Computed values

| compound | symmetry | system | measured | method | result |
|---|---|---|---|---|---|
| ScHO2 | Cmc21, #36 | at 6 GPa | - | DFT (LDA) | average volume per atom 9.3 Å³ per atom |
| ScB2N3 | Cmc21, #36 | using the AlB2N3 cell parameters | - | DFT-PBEsol | theoretical band gap 0.93 eV |
| FeNbP | F-43m, #216 | - | - | DFT-PBEsol | theoretical band gap 0.47 eV |
| Zn2CdO3 | Cm, #8 | +1.5% [100] uniaxial strain | - | PET-OMat-S (machine-learned potential) | average volume per atom 13.8 Å³ per atom |
| RuZrN2 | R-3m, #166 | -1.5% [11-20] uniaxial strain | - | SevenNet-0+D3(BJ) (machine-learned potential) | average volume per atom 10.6 Å³ per atom |
| zinc-blende CdS | - | - | band gap = 2.42 eV (sphalerite, 298 K) | r2SCAN0 | theoretical E_g (direct) 3.070 eV |
| YScIn2N4 | Cm | - | - | DFT-PBEsol | average volume per atom 12.6 Å³ per atom |
| K5RbI6 | C2/m, #12 | - | - | MACE-MPA-0+D3(BJ) (machine-learned potential) | bulk modulus B 13 GPa |